DFT results

Within r²SCAN+D3(BJ), TaW2ReSe8 (Pmm2) is found to have a density of 9.221 g/cm³, a mean distance to the nearest neighbour of 2.528 Å, a lattice constant a of 3.359 Å, a lattice constant b of 12.70 Å, a lattice constant c of 5.769 Å and a mean distance from W to its 6 nearest neighbours of 2.537 Å.

Within DFT (r2SCAN), orthorhombic ZrMoGe (Pnma, No. 62) is found to have a density of 8.234 g/cm³, a mean distance to the nearest neighbour of 2.645 Å, a lattice constant a of 7.035 Å, a lattice constant b of 3.570 Å, a lattice constant c of 8.344 Å and a mean distance from Ge to its 9 nearest neighbours of 2.734 Å.

cubic Mg8SiGe3 (Pm-3m, No. 221) was studied in DFT (r2SCAN), where its density equals 2.859 g/cm³, its mean distance to the nearest neighbour equals 2.746 Å, its lattice constant a equals 6.348 Å, its mean distance from Ge to its 8 nearest neighbours equals 2.750 Å and its mean distance from Si to its 8 nearest neighbours equals 2.745 Å.

Sn3WSe8 (P-3m1) was studied in r²SCAN+rVV10, where its density equals 6.383 g/cm³, its mean distance to the nearest neighbour equals 2.620 Å, its lattice constant a equals 7.649 Å, its lattice constant c equals 6.015 Å, its mean distance from Sn to its 6 nearest neighbours equals 2.733 Å and its mean distance from W to its 6 nearest neighbours equals 2.545 Å.